DFT results

When Y₂Ir₃AuGe₄ (P4̄m2) is calculated with r²SCAN, the optical reflectivity R at 450 nm is 36 %, the optical reflectivity R at 550 nm is 43 %, the optical reflectivity R at 633 nm is 53 % and the optical reflectivity R at 650 nm is 56 %. We ran r²SCAN on Pa7Te (Fm-3m) and found that its optical reflectivity R at 450 nm is 69 %, its optical reflectivity R at 550 nm is 70 %, its optical reflectivity R at 633 nm is 71 % and its optical reflectivity R at 650 nm is 71 %.